formula & symmetry & functional & result \\
\hline
KNa$_{2}$NpF$_{6}$ & #146 & r2SCAN meta-GGA & total magnetic moment per atom 0.4 μB per atom \\
Ni$_{3}$SiB & #12 & r2SCAN meta-GGA & optical dielectric constant (real part, 633 nm) 0.29; imaginary part of the dielectric constant at a wavelength of 633 nm 21 \\
half-Heusler ZrPtPb & - & r2SCAN meta-GGA & E(VB) − E(VB−1) 0.00 eV \\
Ba$_{4}$Mn$_{3}$ThO$_{12}$ & #166 & r2SCAN+U shifted to the HSE06 gap & RI (long-wavelength limit) 2.16; electronic dielectric constant 4.69; RI at 589 nm 2.24; zero-frequency electronic birefringence Δn(0) 0.092; Δn(589 nm) 0.112; Abbe number 20 \\